DFT results

Crystal  Symmetry  Case  Theory  Refractive index at 589 nm with excitons
FrCdCl3  Pm-3m  +0.75% shear strain between [110] and [001]  HSE06+BSE  2.022